Calculated properties

compound, space group, theory, remark, energy of formation [eV/atom]
Mo2TiS3Se3, Cm, rVV10, -, -0.9
Ti5ZrN, Cm, BEEF-vdW, -, -0.5
Zr4OsRu3Fe4Sn4, P-43m, OFR2, doubtful: it includes the strain energy of another functional's geometry, -0.4
Pb3GeO8, P2, MACE-MPA-0 (machine-learned potential), -, -1.1
AgFeI4, I-4, PET-OMat-S (machine-learned potential), not the ground state, -0.4
CrTiN, P4/nmm, DFT (r2SCAN), doubtful: it includes the strain energy of another functional's geometry, -1.2
Hf4Zr2GaBi2, Amm2, DFT (r2SCAN), -, -0.4
NbTa2TiC4, P4mm, PET-OMAD-S (machine-learned potential), -, -0.8
GaAlLiSc2, Pmc21, hybrid DFT (HSE06), -, -0.4
GaPd2Ba, Pmmn, r2SCAN-L, doubtful: it includes the strain energy of another functional's geometry, -0.7
In6CuCo2Ni6, R-3, SOGGA11, doubtful: it includes the strain energy of another functional's geometry, 0.0
Hg3PbSe4, Pmn21, DFT (r2SCAN), -, -0.3
ordered PbS0.8Te0.2, Immm, PET-OMAD-S (machine-learned potential), -, -0.5
Al4AgNiCo2, Cmmm, DFT (r2SCAN), -, -0.4
In5PdDy3, P-62m, DFT (r2SCAN), -, -0.7
PdPtTe4, C2/m, BEEF-vdW, doubtful: it includes the strain energy of another functional's geometry, -0.3